compound  system  theory  remark  result
a shorted capacitor of polar (Pca21) Hf0.5Zr0.5O2 (111) between Ru(0001) electrodes  6 cation planes thick, ordered alloy, hcp Ru strained to fit the film, abrupt single-domain model, polarization counted from cubic fluorite, with Mo in place of all the outermost cations and 1 O added for each outermost cation at its top interface, polarized toward the top interface, planes counted from the interface that the polarization points away from  r2SCAN+rVV10  not checked against measurements; the film became distorted at an interface  PDOS of cation plane 1 at the Fermi level 0.078 per eV per cation; PDOS of cation plane 2 at the Fermi level 0.0045 per eV per cation; PDOS of cation plane 3 at the Fermi level 0.00025 per eV per cation; PDOS of cation plane 4 at the Fermi level 0.0011 per eV per cation; PDOS of cation plane 5 at the Fermi level 0.026 per eV per cation; PDOS of cation plane 6 at the Fermi level 1.1 per eV per cation
short-circuited metal-insulator-metal stack (metal: Pt(111), insulator: wurtzite Al0.67Sc0.33N(0001))  8 cation planes thick, ordered alloy with zigzag chains of the rarer cation, fcc Pt strained to fit the film, abrupt single-domain model, with Al in place of the metal of the electrode's first plane at its top interface, polarized toward the top interface, planes counted from the interface that the polarization points away from  r2SCAN+rVV10  not checked against measurements; an electrode reconstructed  PDOS of cation plane 1 at the Fermi level 0.021 per eV per cation; PDOS of cation plane 2 at the Fermi level 0.0030 per eV per cation; PDOS of cation plane 3 at the Fermi level 0.00033 per eV per cation; PDOS of cation plane 4 at the Fermi level 6.6e-05 per eV per cation; PDOS of cation plane 5 at the Fermi level 0.00011 per eV per cation; PDOS of cation plane 6 at the Fermi level 0.00049 per eV per cation
short-circuited V/PbZr0.5Ti0.5O3/V heterostructure (tetragonal P4mm film, all layers (001)-oriented)  16 cation planes thick, ending in (Zr,Ti)O2 below and PbO above, ordered alloy, bcc V strained to fit the film, single domain, polarized away from the top interface, planes counted from the interface that the polarization points away from  r2SCAN+rVV10  not checked against measurements; the electrode is strained by up to 5.3%; an interface reacted  PDOS of cation plane 1 at the Fermi level 0.42 per eV per cation; PDOS of cation plane 2 at the Fermi level 0.029 per eV per cation; PDOS of cation plane 3 at the Fermi level 0.0067 per eV per cation; PDOS of cation plane 4 at the Fermi level 0.0019 per eV per cation; PDOS of cation plane 5 at the Fermi level 0.00016 per eV per cation; PDOS of cation plane 6 at the Fermi level 5.3e-05 per eV per cation
a shorted capacitor of polar (Pca21) Hf0.5Zr0.5O2 (111) between Ir(111) electrodes  6 cation planes thick, ordered alloy, fcc Ir strained to fit the film, abrupt single-domain model, polarization counted from cubic fluorite, polarized from bottom to top, with one O vacancy just above cation plane 1 from the bottom (by its place in the cubic fluorite), on a site that is fourfold in the bulk, one per 45 Å², neutral cell, planes counted from the interface that the polarization points away from  r2SCAN+rVV10  not checked against measurements  PDOS of cation plane 1 at the Fermi level 0.069 per eV per cation; PDOS of cation plane 2 at the Fermi level 0.0034 per eV per cation; PDOS of cation plane 3 at the Fermi level 0.00018 per eV per cation; PDOS of cation plane 4 at the Fermi level 0.00021 per eV per cation; PDOS of cation plane 5 at the Fermi level 0.0040 per eV per cation; PDOS of cation plane 6 at the Fermi level 0.073 per eV per cation
wurtzite Al0.67Sc0.33N(0001) film sandwiched between Ti-terminated TiN(111) electrodes under short-circuit conditions  8 cation planes thick, ordered alloy with zigzag chains of the rarer cation, rock-salt TiN strained to fit the film, abrupt single-domain model, polarized from bottom to top, with one added N atom in the top electrode, one per 55 Å², neutral cell, planes counted from the interface that the polarization points away from  r2SCAN+rVV10  not checked against measurements; the electrode is strained by up to 5.6%  PDOS of cation plane 1 at the Fermi level 0.076 per eV per cation; PDOS of cation plane 2 at the Fermi level 0.0088 per eV per cation; PDOS of cation plane 3 at the Fermi level 0.0010 per eV per cation; PDOS of cation plane 4 at the Fermi level 0.00013 per eV per cation; PDOS of cation plane 5 at the Fermi level 0.00022 per eV per cation; PDOS of cation plane 6 at the Fermi level 0.0010 per eV per cation
orthorhombic (Pca2_1) Hf0.5Zr0.5O2(001) ferroelectric capacitor with Ti-terminated TiN(111) electrodes at zero bias  8 cation planes thick, ordered alloy, rock-salt TiN strained to fit the film, abrupt single-domain model, polarization counted from cubic fluorite, with Nb in place of all the outermost cations and 1/2 O added for each outermost cation at its top interface, polarized toward the top interface, planes counted from the interface that the polarization points away from  r2SCAN+rVV10  not checked against measurements  PDOS of cation plane 1 at the Fermi level 0.20 per eV per cation; PDOS of cation plane 2 at the Fermi level 0.0096 per eV per cation; PDOS of cation plane 3 at the Fermi level 0.0011 per eV per cation; PDOS of cation plane 4 at the Fermi level 0.00010 per eV per cation; PDOS of cation plane 5 at the Fermi level 0.00015 per eV per cation; PDOS of cation plane 6 at the Fermi level 0.0013 per eV per cation
short-circuited capacitor of (100)-oriented tetragonal HfO2 (space group P42/nmc) with (0001)-oriented ruthenium electrodes  8 cation planes thick, clamped to the polar phase's lattice, pseudocubic indices, fourfold axis in the plane along the polar phase's long axis, hcp Ru strained to fit the film, abrupt single-domain model, planes counted from an interface, mean of both sides  r2SCAN+rVV10  not checked against measurements; the electrode is strained by up to 6.4%; the film's middle turned polar  PDOS of cation plane 1 at the Fermi level 0.102 per eV per cation; PDOS of cation plane 2 at the Fermi level 0.00545 per eV per cation; PDOS of cation plane 3 at the Fermi level 0.00038 per eV per cation; PDOS of cation plane 4 at the Fermi level 3.1e-05 per eV per cation
short-circuited Fe/BaTiO3/Fe heterostructure (tetragonal P4mm film, all layers (001)-oriented)  16 cation planes thick, ending in TiO2 below and BaO above, bcc Fe strained to fit the film, abrupt single-domain model, polarized away from the top interface, planes counted from the interface that the polarization points away from  r2SCAN+rVV10  not checked against measurements  PDOS of cation plane 1 at the Fermi level 0.018 per eV per cation; PDOS of cation plane 2 at the Fermi level 0.21 per eV per cation; PDOS of cation plane 3 at the Fermi level 0.0019 per eV per cation; PDOS of cation plane 4 at the Fermi level 0.085 per eV per cation; PDOS of cation plane 5 at the Fermi level 0.0011 per eV per cation; PDOS of cation plane 6 at the Fermi level 0.088 per eV per cation
a shorted capacitor of wurtzite ZnO (0001) between Hf(0001) electrodes  8 cation planes thick, hcp Hf strained to fit the film, single domain, planes counted from the interface that the polarization points away from  r2SCAN+rVV10  not checked against measurements; an interface reacted  PDOS of cation plane 1 at the Fermi level 0.15 per eV per cation; PDOS of cation plane 2 at the Fermi level 0.0079 per eV per cation; PDOS of cation plane 3 at the Fermi level 0.00067 per eV per cation; PDOS of cation plane 4 at the Fermi level 4.1e-05 per eV per cation; PDOS of cation plane 5 at the Fermi level 6.9e-05 per eV per cation; PDOS of cation plane 6 at the Fermi level 0.00093 per eV per cation
a shorted capacitor of tetragonal (P4mm) PbTiO3 (001) between Ir(001) electrodes  16 cation planes thick, ending in TiO2 below and PbO above, fcc Ir strained to fit the film, abrupt single-domain model, polarized away from the top interface, planes counted from the interface that the polarization points away from  r2SCAN+rVV10  not checked against measurements  PDOS of cation plane 1 at the Fermi level 0.19 per eV per cation; PDOS of cation plane 2 at the Fermi level 0.059 per eV per cation; PDOS of cation plane 3 at the Fermi level 0.0066 per eV per cation; PDOS of cation plane 4 at the Fermi level 0.0021 per eV per cation; PDOS of cation plane 5 at the Fermi level 0.00030 per eV per cation; PDOS of cation plane 6 at the Fermi level 0.00013 per eV per cation
a shorted capacitor of polar (Pca21) ZrO2 (111) between Ru(0001) electrodes  6 cation planes thick, hcp Ru strained to fit the film, abrupt single-domain model, polarization counted from cubic fluorite, with 1 O added for each outermost cation at its top interface, polarized away from the top interface, planes counted from the interface that the polarization points away from  r2SCAN+rVV10  not checked against measurements  PDOS of cation plane 1 at the Fermi level 0.0054 per eV per cation; PDOS of cation plane 2 at the Fermi level 0.00028 per eV per cation; PDOS of cation plane 3 at the Fermi level 2.2e-05 per eV per cation; PDOS of cation plane 4 at the Fermi level 0.00022 per eV per cation; PDOS of cation plane 5 at the Fermi level 0.0041 per eV per cation; PDOS of cation plane 6 at the Fermi level 0.089 per eV per cation
ferroelectric Pca2_1 HfO2(001) film sandwiched between Cr(110) electrodes under short-circuit conditions  8 cation planes, bcc Cr strained to fit the film, abrupt monodomain, fluorite (cubic) polarization reference, planes counted outward from the interface P points away from  r2SCAN+rVV10  not checked against measurements; the electrode is strained by up to 5.4%  PDOS of cation plane 1 at the Fermi level 0.12 per eV per cation; PDOS of cation plane 2 at the Fermi level 0.0074 per eV per cation; PDOS of cation plane 3 at the Fermi level 0.00045 per eV per cation; PDOS of cation plane 4 at the Fermi level 3.5e-05 per eV per cation; PDOS of cation plane 5 at the Fermi level 5.5e-05 per eV per cation; PDOS of cation plane 6 at the Fermi level 0.00064 per eV per cation
short-circuited Rh(110)/ZrO2(001)/Rh(110) capacitor with a monoclinic (P21/c) film  8 cation planes thick, clamped to the polar phase's lattice, twofold axis a along the polar phase's long axis, fcc Rh strained to fit the film, abrupt single-domain model, planes counted from an interface, mean of both sides  r2SCAN+rVV10  not checked against measurements  PDOS of cation plane 1 at the Fermi level 0.0645 per eV per cation; PDOS of cation plane 2 at the Fermi level 0.00325 per eV per cation; PDOS of cation plane 3 at the Fermi level 0.00019 per eV per cation; PDOS of cation plane 4 at the Fermi level 9e-06 per eV per cation
a shorted capacitor of wurtzite Al0.67Sc0.33N (0001) between Ru(0001) electrodes  8 cation planes thick, ordered alloy with zigzag chains of the rarer cation, hcp Ru strained to fit the film, abrupt single-domain model, with 1 N added for each outermost cation at its top interface, polarized away from the top interface, planes counted from the interface that the polarization points away from  r2SCAN+rVV10  not checked against measurements  PDOS of cation plane 1 at the Fermi level 0.020 per eV per cation; PDOS of cation plane 2 at the Fermi level 0.0038 per eV per cation; PDOS of cation plane 3 at the Fermi level 0.00051 per eV per cation; PDOS of cation plane 4 at the Fermi level 0.00020 per eV per cation; PDOS of cation plane 5 at the Fermi level 0.00048 per eV per cation; PDOS of cation plane 6 at the Fermi level 0.0018 per eV per cation
ferroelectric Pca2_1 HfO2(001) film sandwiched between W(110) electrodes under short-circuit conditions  8 cation planes thick, bcc W strained to fit the film, abrupt single-domain model, polarization counted from cubic fluorite, with 1/2 O added and 1/2 H added for each outermost cation at its top interface, polarized away from the top interface, planes counted from the interface that the polarization points away from  r2SCAN+rVV10  not checked against measurements  PDOS of cation plane 1 at the Fermi level 0.033 per eV per cation; PDOS of cation plane 2 at the Fermi level 0.0020 per eV per cation; PDOS of cation plane 3 at the Fermi level 0.00012 per eV per cation; PDOS of cation plane 4 at the Fermi level 1.1e-05 per eV per cation; PDOS of cation plane 5 at the Fermi level 5.3e-05 per eV per cation; PDOS of cation plane 6 at the Fermi level 0.00063 per eV per cation
a shorted capacitor of wurtzite Al0.86B0.14N (0001) between Ti-ended TiN(111) electrodes  8 cation planes thick, ordered alloy with zigzag chains of the rarer cation, rock-salt TiN strained to fit the film, single domain, planes counted from the interface that the polarization points away from  r2SCAN+rVV10  not checked against measurements; an interface reacted  PDOS of cation plane 1 at the Fermi level 0.017 per eV per cation; PDOS of cation plane 2 at the Fermi level 0.0015 per eV per cation; PDOS of cation plane 3 at the Fermi level 0.00014 per eV per cation; PDOS of cation plane 4 at the Fermi level 2.3e-05 per eV per cation; PDOS of cation plane 5 at the Fermi level 3.9e-05 per eV per cation; PDOS of cation plane 6 at the Fermi level 0.00049 per eV per cation
orthorhombic (Pca2_1) ZrO2(001) ferroelectric capacitor with Ti-terminated TiN(111) electrodes at zero bias  8 cation planes thick, rock-salt TiN strained to fit the film, abrupt single-domain model, polarization counted from cubic fluorite, with 1 O added for each outermost cation at its top interface, polarized toward the top interface, planes counted from the interface that the polarization points away from  r2SCAN+rVV10  not checked against measurements  PDOS of cation plane 1 at the Fermi level 0.24 per eV per cation; PDOS of cation plane 2 at the Fermi level 0.015 per eV per cation; PDOS of cation plane 3 at the Fermi level 0.0015 per eV per cation; PDOS of cation plane 4 at the Fermi level 0.00017 per eV per cation; PDOS of cation plane 5 at the Fermi level 0.00020 per eV per cation; PDOS of cation plane 6 at the Fermi level 0.0021 per eV per cation